At the r2SCAN+rVV10 level, the band of the torsion of CH3 bonded to C (mixed with the rock of CH3 bonded to C; one mode per cell) at the reacting site after the step Ru(dmbd)(CO)3 → Ru(dmbd)(CO)2* + CO* (dmbd = 2,3-dimethylbutadiene) on clean Al(111) (A_cell = 1.1 nm²) (remark: such values missed their lab check in r2SCAN+rVV10; the product may have lower forms) shows a harm. freq. of 327 cm⁻¹ and a vibrational wavenumber in the harmonic approximation with hydrogen exchanged for deuterium of 277 cm⁻¹.
At the HSE06 on r2SCAN geometries level, an O atom (bonded to 4 Ga; 3.15 Å from the defect) at an O vacancy (charge +2; the missing O was bonded to 3 Ga; nearest metals Ga at 1.8 Å, Ga at 2.0 Å, Ga at 2.3 Å, Ga at 2.5 Å and Ga at 3.2 Å) in amorphous indium gallium oxide with an atomic In:Ga ratio of 1:5 (remark: such values missed their lab check; a learned potential made the glass; includes a lasting rearrangement of the glass) shows a ¹⁷O NMR quadrupolar coupling parameter C_Q of -3.43 MHz.
At the DFT (PBEsol) level, zb-AlN:Mg,Hf with Mg on 25% and Hf on 25% of cation sites (zero pressure, one Al₂₄Mg₁₂Hf₁₂N₄₈ SQS) (remark: not checked against measurements) shows an energy referenced to the wurtzite polymorph of 38.8 meV per formula unit.
According to r2SCAN meta-GGA, an In atom (bonded to 5 O; 2.56 Å from the defect) at an O vacancy holding one H (charge -1; as H on metal; the missing O was bonded to 1 In and 3 Zn; nearest metals Zn at 2.2 Å, Zn at 2.2 Å, Zn at 2.2 Å, In at 2.3 Å and Zn at 2.7 Å) in amorphous indium zinc oxide with an atomic In:Zn ratio of 1:1 (remark: not checked against measurements; a learned potential made the glass; it may ionize in a larger cell; metals trap two of the electrons, and in HSE06 such forms are almost never as stable as charge +1; without the cell's charged background, about 0.2 eV higher per unit of positive charge; with the core hole its sign may differ) has a ΔEB(In 1s, initial state) with respect to the pristine-film In average of 0.00 eV and an initial-state contribution to the In 1s binding energy shift, referenced to the same atom with no defect present of 0.12 eV.
According to rev-vdW-DF2, MoH2Cp2 adsorbed on Mo(321) precovered with 10.8 NH per nm² (lateral cell area: 1.67 nm²) (remark: this method missed its lab check on clean surfaces; a pose with a barely broken bond is lower; an adsorbed state may be short-lived; an adsorbate's ring lies on the surface, and has nearly left its metal; it may split as it lands; it binds differently on the clean surface) has an E_ads − E_ads(clean surface), positive if weaker of 4.05 eV.
At the r2SCAN ΔSCF on r2SCAN+rVV10 geometries level, an Al atom (in C3H7AlO; bonded to O, and to 3 O of the surface) of the adsorbed product of the step O-H* + O-AlMe(OiPr)* → (O)2Al(OiPr)* + CH4 (earlier: AlMe2(OiPr) monomer binds at O-H and loses Me as CH4) on hydroxylated α-Al₂O₃(0001) termination with 15.3 μ-OH/nm² (coverage 0.73 × 10¹⁴ cm⁻²) (remark: not checked against measurements; the product may have lower forms) shows an Al 2p3/2 core-level binding energy shift ΔEB referenced to Al bonded to O and 2 C in the free Al(CH3)2(OiPr) molecule of -2.09 eV and an initial-state part of the Al 2p3/2 shift (relative to Al bonded to O and 2 C in gaseous AlMe2(OiPr)) of -1.32 eV.
At the DFT (PBEsol) level, Ru transport along the coincidence interface of Cu(111) with TaN(0001) of WC type, N-terminated (4:3 coincidence cell, rotation angle 30°, TaN strained by -0.6% and -0.6%) (remark: the same calculation in r2SCAN missed its lab check; an idealized interface) shows a migration energy of the substitutional ruthenium–copper vacancy complex along [-101] of 1.49 eV and a migration energy of the substitutional ruthenium–copper vacancy complex along [1-21] of 1.49 eV.
According to r2SCAN with half a core hole, an O atom (neighbours Ga at 1.80 Å (which has 4 O), Zn at 1.95 Å (4 O), Zn at 1.98 Å (4 O); 3.4 Å from the defect) at an O vacancy (charge 0; the missing O was bonded to 2 Ga and 1 Zn; nearest metals Ga at 1.5 Å, Ga at 1.7 Å, Zn at 2.5 Å, Ga at 3.5 Å and Ga at 3.8 Å) in amorphous gallium zinc oxide with an atomic Ga:Zn ratio of 1:1 (broadened by 1 eV, energy scale aligned to the experimental peak of ZnO) (remark: not checked against measurements; a learned potential made the glass) has an O K-edge absorption cross section at the 1st of 3 peaks of 1.04 Mb, an O K-edge XANES peak height (absolute cross section, 2nd of 3 peaks) of 0.96 Mb and a σ_peak (O K-edge XAS, peak 3 of 3) of 0.57 Mb.
According to r2SCAN meta-GGA, Cd-substituted wurtzite ZnS (16.7% cation-site substitution) (zero pressure, one Zn₄₀Cd₈S₄₈ SQS) (remark: not checked against measurements) has a static dielectric constant perpendicular to c at fixed strain of 8.43, a low-frequency dielectric constant for E ∥ c, clamped cell of 8.96, an in-plane optical dielectric constant (perpendicular to c) of 5.37 and a high-frequency relative permittivity ε∞ along c of 5.47.
At the r2SCAN + T-matrix and Boltzmann transport level, P on Se's site in zinc-blende ZnSe (F-43m) (charge -1, no free-carrier scattering) (remark: this method missed its lab check on dopants that give free carriers; the defect's scattering is probably a little low) shows a lattice thermal conductivity κL (300 K, 1e17 defects/cm³) of 18.2 W m-1 K-1, a lattice thermal conductivity at 300 K for a defect concentration of 1 × 10¹⁸ cm⁻³ of 18.2 W m-1 K-1, a κL at 300 K with 1 × 10¹⁹ defects/cm³ of 17.9 W m-1 K-1, a κph (T = 300 K, N_def = 1 × 10²⁰ cm⁻³) of 16.1 W m-1 K-1 and a phonon thermal conductivity at 300 K and a defect density of 1 × 10²¹ cm⁻³ of 10.8 W m-1 K-1.
At the ωB97M-V//r2SCAN+rVV10 level, the reaction Al(PEt3)2* + 3 F* → AlF3(PEt3)2(g) at the added Al atom (originally bonded to 5 F) on α-AlF₃(01-12) decorated with a single added AlF₃ unit (A = 1.92 nm² per surface cell) (remark: not checked against measurements; a state may be metastable) shows a desorption energy of the volatile etch product of 3.74 eV.
At the r2SCAN ΔSCF on r2SCAN+rVV10 geometries level, an O atom (in C5MoO5; bonded to C and Mo) of reacted Mo(CO)6 (split into C5MoO5 (on Pt) and CO (on Pt)) on bare Pt(111) (coverage 0.94 per nm²) (remark: its lab check passed, but had no case like this; other products may be lower) shows a binding energy of the O 1s photoemission line (zero at the Fermi level, calibrated using one measured line) of 530.82 eV.
At the G0W0@ωB97X-D3(BJ)//ωB97X-D3(BJ) level, gaseous ZnEt(SiMe3) (name: ethyl(trimethylsilyl)zinc) (remark: not checked against measurements) shows a negative of the energy of occupied level 8 relative to vacuum, counted from the highest, degenerate levels grouped of 14.3 eV, a negative of the energy of occupied level 9 relative to vacuum, counted from the highest, degenerate levels grouped of 14.7 eV, a negative of the energy of occupied level 10 relative to vacuum, counted from the highest, degenerate levels grouped of 15.2 eV, a negative of the energy of occupied level 11 relative to vacuum, counted from the highest, degenerate levels grouped of 16.3 eV, a negative of the energy of occupied level 12 relative to vacuum, counted from the highest, degenerate levels grouped of 16.4 eV and a negative of the energy of occupied level 13 relative to vacuum, counted from the highest, degenerate levels grouped of 19.6 eV.
At the RPBE//r2SCAN+rVV10 level, the ligand transfer F* + HCl → Cl* + HF, which hands Cl to the added Ga atom (originally bonded to 6 F) on GaF₃(01-12) with a single GaF₃ unit added (A = 2.01 nm² per surface cell) (remark: not checked against measurements) shows a binding energy of the reactant on the surface before reaction (negative if bound) of 0.01 eV and an energy of reaction from isolated reactants to desorbed products, with the surface in its most stable structure found of -0.33 eV.
According to DFT (PBEsol), the band of the scissor of SH2 bonded to Zn (3 modes per cell) at the reacting site before the step S-H* + MoO2Cl2 → S-MoO2Cl* + HCl on H₂S-covered zinc-blende ZnS(110) (one molecule per topmost Zn, degree of dissociation into SH and H equal to 1/3) (A_cell = 1.2 nm²) (remark: not checked against measurements; rough, from few k-points) has a per-cell infrared absorption intensity summed over x and y in the surface plane of 560 km/mol.
According to binary-encounter-Bethe (BEB) theory on G0W0 levels//ωB97X-D3(BJ), gaseous GeHEt3 (name: triethylgermane) (remark: not checked against measurements) has a ⟨σ_ion v⟩ for Maxwellian electrons at kT_e = 2 eV of 5e-16 m³/s, a ⟨σ_ion v⟩ for Maxwellian electrons at kT_e = 3 eV of 4.4e-15 m³/s, a ⟨σ_ion v⟩ for Maxwellian electrons at kT_e = 5 eV of 3e-14 m³/s and a ⟨σ_ion v⟩ for Maxwellian electrons at kT_e = 10 eV of 1.6e-13 m³/s.
At the HSE06 ΔSCF on r2SCAN geometries level, an O atom (neighbours Zn at 1.90 Å (which has 4 O), Zn at 2.01 Å (4 O), Zn at 2.02 Å (4 O), In at 2.08 Å (5 O); 2.39 Å from the defect) at an O vacancy (charge +2; the missing O was bonded to 2 In and 2 Zn; nearest metals Zn at 2.1 Å, Zn at 2.5 Å, In at 2.5 Å, Zn at 2.9 Å and In at 2.9 Å) in amorphous indium zinc oxide with an atomic In:Zn ratio of 1:3 (remark: not checked against measurements; a learned potential made the glass; includes a lasting rearrangement of the glass; without the cell's charged background, about 0.2 eV higher per unit of positive charge) shows a ΔBE(O 1s) relative to the O mean in the defect-free film of 0.51 eV.
According to r2SCAN meta-GGA, a Zn substitutional on In paired with the F interstitial in bixbyite In₂O₃ (Ia-3) (lowest-energy configuration for each charge state) (remark: the supercell may bias an open shell's anisotropy; not checked against measurements) has a lowest principal value of the elastic dipole tensor for q = -1, EF = E_VBM (positive = expansive) of -0.5 eV, an intermediate principal value of the elastic dipole tensor (positive = expansive) for charge state -1, Fermi level at the VBM of 2.1 eV and a P_max(q = -1, EF = E_VBM), largest eigenvalue of the elastic dipole tensor (positive = expansion) of 7.3 eV.
According to HSE06 + one-dimensional multiphonon theory, a N substitutional on C paired with a vacancy on the C sublattice in 4H-SiC (P6₃mc) (first defect on the hexagonal (h) and second on the cubic (k) C site, net magnetic moment 1 μB when the charge is 0 and 0 μB when it is -1) (remark: such values missed their lab check badly, and real capture can be far faster) has a direct NMP electron capture cross section, 300 K, charge state 0 of 1.2e-17 cm², a direct NMP electron capture cross section, 150 K, charge state 0 of 1.1e-17 cm², a direct NMP electron capture cross section, 450 K, charge state 0 of 1.5e-17 cm², a direct multiphonon rate coefficient for electron capture at T = 300 K into the defect with initial charge q = 0 of 2.3e-10 cm³/s and an activation energy of the electron capture cross-section near 300 K, charge state 0 of 0.01 eV.
According to ωB97M-V/SMD//B3LYP-D4, the wet-etch step in which aqueous F⁻ breaks the Ti-O bond of the TiO₂ cluster model TiF₃-OTi(OH)₃ (3 additional explicit H₂O, etchant at 1 mol L⁻¹, path starting with binding of the new group at the metal center) (remark: this method missed its lab check; includes the metal's uptake of water; the metal may hold too few waters; forms with a further bridge, which can be much lower, were left out) has a relative electronic energy of the product complex (separated reactants set to zero) of -132.4 kJ/mol.
At the rev-vdW-DF2 level, HCN on the θ-CuAl₂(101) surface terminated by Al and Cu shows a change in zero-point vibrational energy (ZPVE) upon adsorption of 0.05 eV, an adsorbate net charge from Bader charge analysis of -2.43 e, a ΔΦ (after minus before adsorption) at one adsorbate per 1.41 nm² of -0.10 eV and a harmonic ν_max of the adsorbate of 2960 cm⁻¹.
According to ωB97M-V/SMD//B3LYP-D4 with no outer waters, aqueous-phase [Pd(C₂H₆NO)(H₂O)₂]+ (square planar, singlet, ligand bound by 1 alcohol O and 1 amine N; ligand, in any protonation state: ethanolamine) has an E(HOMO) of -9.276 eV, an E_LUMO (possibly a diffuse state) of 0.199 eV, a solvation free energy (continuum model) of -310.7 kJ/mol and a molecular dipole moment referenced to the center of mass of 9.47 D.
At the optB88-vdW on rev-vdW-DF2 geometries level, an ordered monolayer of the carboxylic acid C5H10O2 (R-COOH → RCOO* + H*, R = butyl, H* on a surface anion) on bare wurtzite ZnO(10-10) (packing density 4.47 molecules/nm², 3 per supercell) (remark: this kind of calculation missed its lab check; such changes were mostly too negative) shows a ΔΦ (vacuum level shift, no band bending) of -0.61 eV.
At the PBEsol ΔSCF on r2SCAN+rVV10 geometries level, a Si atom (in C3H9OSi; bonded to O and 3 C) of reacted SiMe3(OH) (split into C3H9OSi (on Hf) and H (on O)) on pristine monoclinic HfO₂(-111) (coverage 0.76 × 10¹⁴ cm⁻²) (remark: its lab check passed, but had no case like this; other products may be lower) shows a Si 2p3/2 BE (vs. E_vac of the adsorbate-free surface, one-point calibration to experiment) of 105.40 eV.